crystal, space group, system, functional, remark, result
Ge2Si5C, Cm, "Sn substituting for Si (site 4 of 5), 1 in 30", HSE06, -, density of electronic states g(E) within roughly 0.4 eV on either side of the Fermi level 0.023 states/eV per atom
Nb5S2, I4/mmm, "(110) surface, 4.7 Å film", HSE06, -, theoretical band gap 0.00 eV
(0001) intermetallic MnFe₂Ni₂ surface, R3̄m, 12.0 Å film, r2SCAN+rVV10, -, density of electronic states g(E) within roughly 0.2 eV on either side of the Fermi level 0.804 states/eV per atom; spin polarisation near the Fermi level -63.31 %; largest atomic spin magnetic moment 3.732 μ_B
Fr₆H₂Br₃F, Cm, -, PBEsol, -, theoretical band gap 2.42 eV
intermetallic Au₂Bi₃, P6₃/mmc, "neutral point defect V_Bi (6-fold site), 30-atom cell", r2SCAN+SOC, -, density of electronic states g(E) within roughly 0.4 eV on either side of the Fermi level 0.438 states/eV per atom
nickel germanate (Ni₂GeO₄), I4₁/amd, "point defect Pt_Ni, 1 in 8", SCAN+rVV10, -, net spin magnetisation per cell 14 μ_B; largest atomic spin magnetic moment 1.677 μ_B
VS₂N₃Cl₂, P1̄, "neutral point defect v_N (next to 2 S), 32-atom cell", r2SCAN+D3(BJ), -, net spin magnetisation per cell 1 μ_B; largest atomic spin magnetic moment 0.731 μ_B
titanium tantalum germanide (Ti₂TaGe₂), P4/mbm, "(100)-oriented surface, 13.5 Å film", r2SCAN+D3(BJ)-ATM, -, density of electronic states g(E) within roughly 0.2 eV on either side of the Fermi level 0.702 states/eV per atom
CoPdNi2, P-6m2, -, PBEsol, -, lattice parameter a 2.566 Å; c-axis lattice parameter 8.173 Å; mass density 10.07 g cm⁻³; mean nearest-neighbour distance 2.452 Å; shortest interatomic contact 2.415 Å
Rb₂CuAuCl₂Br₄, I4/mmm, -, PET-MAD-S 1.6 (machine-learned potential), -, formation energy from the elements -1.22 eV/atom
hafnium pentatelluride (HfTe₅), Cm, -, rVV10, -, formation energy from the elements -0.33 eV/atom
SrY4In5, P4/mmm, -, r2SCAN, -, volume per atom 27.7 Å3/atom
barium titanium sulfide (BaTiS₄), C2/c, "(001)-oriented surface, 8.3 Å film", HISS, -, theoretical direct band gap 2.781 eV
BeCu2GeS4, C2, -, PBEsol, doubtful: it relaxed to a cell whose proportions differ from the given one's by over 8%, average electron effective mass 0.38 m_e
gadolinium diboride (GdB₂), P6/mmm, -, PBEsol+SOC, -, density of electronic states g(E) within roughly 0.2 eV on either side of the Fermi level 0.505 states/eV per atom; largest atomic spin magnetic moment 6.810 μ_B; magnitude of the largest atomic orbital magnetic moment 0.009 μ_B
francium rubidium lutetium fluoride (Fr₂RbLuF₆), Fm3̄m, "point defect O_F, 1 in 18", HSE06, -, lattice parameter a 9.750 Å; average distance from the impurity site to its closest neighbour 2.223 Å; relative change in mean atomic volume 0.651 %
Pd2AgGa, P4/mmm, "(110) surface, 8.2 Å film", mBEEF, doubtful: it includes the strain energy of another functional's geometry, surface energy per unit area 1.05 J m-2
Ca2CdSb2, Cmc21, "(010) surface, 8.6 Å film", r2SCAN, -, ionization potential (IP) 3.33 eV
scandium hafnium nitride (Sc₃Hf₂N₄), C2/m, "(001)-oriented surface, 20.2 Å film", HISS, doubtful: it includes the strain energy of another functional's geometry, surface energy per unit area 2.16 J m-2
niobium molybdenum tungsten selenide (Nb₂MoWSe₈), Pmm2, -, r2SCAN+D3(BJ), -, mass density 7.154 g cm⁻³; mean nearest-neighbour distance 2.543 Å; lattice parameter a 3.378 Å; unit-cell edge length b 12.88 Å; c-axis lattice parameter 5.856 Å; mean Mo–neighbor distance (6 nearest neighbors) 2.543 Å
zirconium disilicide (ZrSi₂), C2/c, "point defect In_Zr, 1 in 10", r2SCAN, -, substitution energy E_sub 5.11 eV
strontium gold tin selenide (SrAu₂SnSe₄), I222, "(010)-oriented surface, 11.8 Å film", HSE06, -, theoretical direct band gap 1.916 eV
(110) ordered Zr₀.₅Ti₀.₅Pd surface, P4/mmm, 10.8 Å film, r2SCAN-L, -, E_vac − E_F 3.78 eV
Ta2Mo3S10, Cm, "sheet, 1 layer", rVV10, -, cleavage energy E_cl 0.49 J m-2